DFT results

[DFT-PBEsol] Zr2Hf2S7Se (Cm) (remark: doubtful: the gap is so narrow that the bands may be inverted): mean electron effective mass = 0.22 electron masses
[DFT-r2SCAN] RbMg4As3 (P4/mmm, no. 123), cell parameters taken from RbMg4Sb3: mean electron effective mass = 0.16 electron masses
[DFT (LDA)] CsK2AsO4 (I-42m, no. 121): mean electron effective mass = 0.42 electron masses
[mBEEF] Cs2TlBr3 (Immm, no. 71): mean electron effective mass = 0.76 electron masses
[rev-vdW-DF2] TeAsBr (C2/m, no. 12), cell parameters taken from TeAsI: mean electron effective mass = 0.27 electron masses
[DFT (LDA)] AsS (C2/c), at 1.5 GPa (remark: doubtful): mean electron effective mass = 0.40 electron masses
[DFT-HSE06] Sr2Sb2O7 (C2/m, no. 12): mean electron effective mass = 0.49 electron masses
[r2SCAN+D3(BJ)] Ti4O4TeS3 (I4mm, no. 107): mean electron effective mass = 1.72 electron masses
[LAK] AlB2N2As (Fmm2, no. 42): mean electron effective mass = 0.35 electron masses
[r2SCAN+D3(BJ)] HfW2O8 (P-3m1, no. 164): mean electron effective mass = 0.83 electron masses
[HSE06+D3] C10H4N4S4 (P21/c): mean electron effective mass = 3.83 electron masses
[PBEsol+SOC] ScAgOSe (P4/nmm, no. 129): mean electron effective mass = 0.22 electron masses